DFT (r2SCAN) run on GdNpRu2 (space group P4/mmm) finished: Ru quadrupolar coupling magnitude = 5.98 MHz, highest zero-field quadrupole resonance frequency of the Ru nuclei = 1.79 MHz
r2SCAN+rVV10 run on InScNa2I6 (space group R3, rhombohedral) finished: In quadrupolar coupling magnitude = 5.15 MHz, highest zero-field quadrupole resonance frequency of the In nuclei = 0.858 MHz
r2SCAN+rVV10 run on SrCaAu2Sb2 (space group P-3m1) finished: Ca quadrupolar coupling magnitude = 0.206 MHz, highest zero-field quadrupole resonance frequency of the Ca nuclei = 0.044 MHz, electric field gradient V_zz at Sb = -21.4 ×10²¹ V/m², antimony electric field gradient (EFG) asymmetry parameter = 0.00, Sb quadrupolar coupling magnitude = 281 MHz, highest zero-field quadrupole resonance frequency of the Sb nuclei = 84.4 MHz
r2SCAN+U run on Cu3SrO4 (space group Pm-3n, cubic) finished: Cu quadrupolar coupling magnitude = 24.2 MHz, highest zero-field quadrupole resonance frequency of the Cu nuclei = 12.1 MHz, electric field gradient V_zz at O = -12.2 ×10²¹ V/m², oxygen electric field gradient (EFG) asymmetry parameter = 0.12, O quadrupolar coupling magnitude = 7.54 MHz, highest zero-field quadrupole resonance frequency of the O nuclei = 2.25 MHz
DFT (r2SCAN) run on InCuAu2 (space group I-4m2, tetragonal) finished: In quadrupolar coupling magnitude = 19.2 MHz, highest zero-field quadrupole resonance frequency of the In nuclei = 3.19 MHz
DFT (r2SCAN) run on NiSr2N2 (space group I4/mmm, tetragonal) finished: Ni quadrupolar coupling magnitude = 10.5 MHz, highest zero-field quadrupole resonance frequency of the Ni nuclei = 5.28 MHz, electric field gradient V_zz at N = -2.59 ×10²¹ V/m², nitrogen electric field gradient (EFG) asymmetry parameter = 0.06, N quadrupolar coupling magnitude = 1.28 MHz, highest zero-field quadrupole resonance frequency of the N nuclei = 0.980 MHz
r2SCAN+rVV10 run on HfCuBi2S5 (space group Cmc2_1, orthorhombic) finished: Hf quadrupolar coupling magnitude = 344 MHz, highest zero-field quadrupole resonance frequency of the Hf nuclei = 67.4 MHz
DFT (r2SCAN) run on Sc2O2S (scandium oxysulphide) (space group P6_3/mmc, hexagonal) finished: O quadrupolar coupling magnitude = 1.11 MHz, highest zero-field quadrupole resonance frequency of the O nuclei = 0.332 MHz, electric field gradient V_zz at S = 1.80 ×10²¹ V/m², sulfur electric field gradient (EFG) asymmetry parameter = 0.00, S quadrupolar coupling magnitude = 3.01 MHz, highest zero-field quadrupole resonance frequency of the S nuclei = 1.51 MHz
DFT (r2SCAN) run on InNi2La2 (space group P4/mbm, tetragonal) finished: Ni quadrupolar coupling magnitude = 23.8 MHz, highest zero-field quadrupole resonance frequency of the Ni nuclei = 11.9 MHz, electric field gradient V_zz at In = 5.77 ×10²¹ V/m², indium electric field gradient (EFG) asymmetry parameter = 0.01, In quadrupolar coupling magnitude = 108 MHz, highest zero-field quadrupole resonance frequency of the In nuclei = 18.0 MHz
r2SCAN+rVV10 run on C14H8Cl2N2O2 (space group P2_1/c, monoclinic) finished: N quadrupolar coupling magnitude = 5.40 MHz, highest zero-field quadrupole resonance frequency of the N nuclei = 4.53 MHz, electric field gradient V_zz at Cl = 29.8 ×10²¹ V/m², chlorine electric field gradient (EFG) asymmetry parameter = 0.32, Cl quadrupolar coupling magnitude = 58.8 MHz, highest zero-field quadrupole resonance frequency of the Cl nuclei = 29.9 MHz
DFT (r2SCAN) run on Al5Ni2Hf (space group I4/mmm, tetragonal) finished: Ni quadrupolar coupling magnitude = 3.48 MHz, highest zero-field quadrupole resonance frequency of the Ni nuclei = 1.74 MHz
DFT (r2SCAN) run on MgLiKS2 (space group C2/m, monoclinic) finished: Li quadrupolar coupling magnitude = 0.026 MHz, highest zero-field quadrupole resonance frequency of the Li nuclei = 0.013 MHz, electric field gradient V_zz at Mg = 1.07 ×10²¹ V/m², magnesium electric field gradient (EFG) asymmetry parameter = 0.31, Mg quadrupolar coupling magnitude = 5.17 MHz, highest zero-field quadrupole resonance frequency of the Mg nuclei = 1.52 MHz